Computed values

r²SCAN+rVV10 gives Al- and W-codoped o-Hf₀.₅Zr₀.₅O₂ (Pca2₁), Al at 6.25% and W at 3.12% of the cation sublattice (zero pressure, single Zr₁₅Hf₁₄Al₂WO₆₄ SQS realization, uniform (no nucleation or domain walls) switching via Pbcm with through-plane O displacement past the cations) (remark: this method missed its lab check; real films switch at far lower fields) an intrinsic coercive field for forward switching, from the steepest slope of the energy path of 14.5 MV/cm and an intrinsic switching field from the maximum slope of the energy path, backward of 16.1 MV/cm. r²SCAN+rVV10 gives Hf₀.₅Zr₀.₅O₂, tetragonal, S.G. P42/nmc, cation sites 3.12% La and 3.12% P (zero stress, one Hf₁₅Zr₁₅LaPO₆₄ special quasirandom structure (SQS)) (remark: not checked against measurements) a calculated energy band gap (counting any defect levels) of 4.69 eV. harmonic transition-state theory on RPBE//rev-vdW-DF2 predicts that cleavage of H from cyclo[CCCH₂CHCHCHCHCH]*, yielding cyclo[CCCH₂CCHCHCHCH]* and H*, on the (101) facet of Al/Cu-terminated θ-CuAl₂ has a decadic logarithm of the forward rate coefficient in s⁻¹ at 200 °C of -3.2, a decadic logarithm of the forward rate coefficient in s⁻¹ at 300 °C of -0.3, a decadic logarithm of the forward rate coefficient in s⁻¹ at 400 °C of 1.8 and a 300 °C reverse rate constant per site at unit coverages, log10(k/s⁻¹) of 5.9. PBE0-D3(BJ)/SMD//B3LYP-D4 predicts that the aqueous cleavage of the Ta-O bond of TaO(OH)2-OTaO(OH)2 (a cluster model of Ta2O5) by HCl (3 further explicit waters, etchant at 1 mol/L, its parts already together, a path on which the metal first binds the new group) (remark: this method missed its lab check; the change with temperature is unreliable; rough, as its top isn't a saddle; the metal has fewer neighbors than in many solids, so may react far more easily than its film; the metal may hold too few waters; ωB97M-V's barriers on metals are below measured ones; forms with a further bridge, which can be much lower, were left out) has a log10 k (Eyring, per bond, k in s⁻¹, 80 °C, 1 M preassociated etchant) of 4.0. a collision-limit estimate on ωB97M-V//PBE0-D3(BJ) gives the gas-phase reaction Y(SiH3)Cl2 → YCl2 + SiH3 (remark: not checked against measurements) an upper-bound log10 k(p→∞) at 400 °C, with k in s⁻¹ of -1.7. DD-PBE0 on HSE06 geometries predicts that Sc on Si's site in Si2N2O in Cmc21 (charge +1, spin 1, about C1 symmetry, nucleus: N with 2 Si at 1.73 Å and 1 Sc at 2.08 Å, 3.0 Å from the atom with the most spin) has an isotropic hyperfine parameter A_iso of ¹⁴N of 11.7 MHz, a nitrogen-14 anisotropic hyperfine parameter (A∥ − a)/2 of 18.4 MHz, an e²Qq/h (¹⁴N) of 5.68 MHz and a net unpaired spin inside the atomic Voronoi polyhedron of 0.799 electrons. TASK on r²SCAN geometries predicts that heavily cerium-doped In₂O₃ (Ia-3) with 6.25% indium-site substitution (1.9×10²¹ cm⁻³) (periodically repeated neutral dopants, site with 6 O neighbors and point symmetry 2, r2SCAN lattice constants of the pristine host, no SOC) (remark: not checked against measurements; another form is close in energy, and other methods may prefer it; dopant states pin the Fermi level, so the carrier count is an estimate) has a mean energy of the second-lowest majority-spin Ce f level in the conduction band (above the valence band edge) of 4.59 eV, a bottom of the second-lowest majority-spin Ce f level in the conduction band (above the valence band edge) of 4.39 eV, a top of the second-lowest majority-spin Ce f level in the conduction band (above the valence band edge) of 4.62 eV, a filling of the second-lowest majority-spin Ce f level in the conduction band of 0.0 % and a share on Ce of the second-lowest majority-spin Ce f level in the conduction band of 87 %. LAK on r²SCAN geometries predicts that an O atom (neighbours Ga at 1.88 Å (which has 4 O), Zn at 2.14 Å (4 O), In at 2.14 Å (5 O), In at 2.18 Å (6 O); 2.6 Å from the defect) at an O vacancy (charge 0; the missing O was bonded to 2 In and 2 Zn; nearest metals Zn at 1.4 Å, Zn at 1.5 Å, In at 2.4 Å, In at 2.6 Å and Zn at 3.6 Å) in amorphous In-Ga-Zn oxide (In:Ga:Zn = 3:1:1) (remark: such values missed their lab check; a learned potential made the glass) has a ¹⁷O NMR quadrupolar coupling parameter C_Q of 2.98 MHz and an electric field gradient asymmetry parameter of 0.70. optB86b-vdW on r²SCAN geometries gives vacancy-assisted palladium migration in vanadium aluminum carbide (V₂AlC) in P6₃/mmc (replacing aluminum, with an aluminum-site vacancy as its partner) (remark: not checked against measurements; activation energies built on it missed their lab check) a barrier to migration parallel to the (001) plane of 0.85 eV and a highest transition-state energy among the impurity hops, referenced to the ground-state impurity–vacancy complex of 0.85 eV. HSE06 on r²SCAN geometries gives an O atom (bonded to 3 Ga at 1.87 to 2.07 Å) in amorphous Ga-Zn-O with Ga:Zn = 1:1 (undefected host, quenched structure no. 4) (remark: such values missed their lab check; a learned potential made the glass) a ¹⁷O NMR quadrupolar coupling parameter C_Q of 5.22 MHz. r²SCAN+rVV10 gives La-doped polar orthorhombic Hf₀.₂₅Zr₀.₇₅O₂ (Pca2₁) with La on 6.25% of cation sites and charge-compensating vacancies on 1.56% of O sites (zero stress, one Zr₂₃Hf₇La₂O₆₃ special quasirandom structure (SQS)) a mean net Bader charge of La of 2.14 e, a mean net Bader charge of Zr of 2.68 e, a mean net Bader charge of Hf of 2.72 e and a mean net Bader charge of O of -1.35 e. binary-encounter-Bethe (BEB) theory on G0W0 levels//ωB97X-D3(BJ) predicts that gaseous InH(OH) (name: hydrido(hydroxo)indium) (remark: not checked against measurements) has a σ_ion (total, electron impact, 70 eV) of 7.07 Å², a σ_ion (total, electron impact, 100 eV) of 7.04 Å², a σ_ion (total, electron impact, 200 eV) of 5.92 Å², a σ_ion (total, electron impact, 500 eV) of 3.71 Å² and a σ_ion (total, electron impact, 1000 eV) of 2.32 Å².